Simulation summary

Formula & Symmetry & Method & Remark & Density of states N(E) averaged over approximately E$_{F}$ ± 0.2 eV [states/eV per atom] \\
\hline
Al$_{3}$La$_{2}$Zn$_{5}$ & P$\bar{4}$m2 & r²SCAN+SOC & doubtful & 0.366 \\